crystal	space group	method	rigidity modulus [GPa]	Young's modulus [GPa]	experiment
Ga2Ge2O7	C2/m	DFT-PBEsol	57	151	-
RaSiC3	P6/mmm	DFT-r2SCAN	49	126	-
Pd4Sb	P-1	DFT-r2SCAN	31	86	-
Sc2Hf14Ga5C10Br	P-6m2	DFT-r2SCAN	115	277	-
Rb2Sr2GeNb2O10	P4/mmm	DFT-r2SCAN	57	143	-
CuZr2N2S2	P2/m	DFT-PBEsol	42	113	-
Ni8Zn3Si13	F-43m	DFT-r2SCAN	65	173	-
Li2Ni2B	Immm	DFT-r2SCAN	22	61	-
Ni7Pd3Au2	P-1	DFT-r2SCAN	43	118	-
Mg2Ni3Pt	P63/mmc	DFT-r2SCAN	62	164	-
ThMn7Pt23Au	Amm2	DFT-r2SCAN	71	193	-
RaIrAl4	Pmma	DFT-r2SCAN	38	95	-
Ti2O3	C2/c	r2SCAN+U	72	191	Ti2O3 (R-3c): shear modulus 94.5 GPa
RbSn30MoSe32	P1	r2SCAN+rVV10	17	43	-
Si3N4	C2/m	DFT-r2SCAN	101	252	Si3N4 (P63/m): Young's modulus 314 GPa (ceramic, hot-pressed, 97% Si3N4 with additives); Si3N4 (phase not stated): shear modulus 126 GPa
Fe4SnSe9	P-1	r2SCAN+rVV10	61	148	-
InBS3	R-3c	r2SCAN+rVV10	32	84	-
MgV2O5	Cmcm	r2SCAN+U	42	111	-
Pd11Ag24Po	Cm	DFT-r2SCAN	34	94	-
LiMnPt2	I4/mmm	DFT-r2SCAN	65	169	-
LaTa2O6	C2/m	DFT-r2SCAN	65	169	-
SrPtO3	P63cm	DFT-r2SCAN	41	106	-
DyRuSi2	P21/m	DFT-r2SCAN	65	169	-
Li3YSb2	P-3m1	r2SCAN+rVV10	37	89	-
GaAlAs2	Pmc21	DFT-r2SCAN	45	113	-
CeThO4	Fd-3m	DFT-r2SCAN	85	222	-
LaOs2B2	Fddd	DFT-r2SCAN	67	180	-
MgSnN2	Pna21	DFT-r2SCAN	67	171	-
Na2TiN2	C2/c	DFT-r2SCAN	36	93	-
CaY4AgAlBi	Ima2	DFT-r2SCAN	29	75	-
La2GaN3	C2/c	DFT-r2SCAN	64	166	-
W3CrNi4B4	Pmn21	DFT-r2SCAN	169	428	-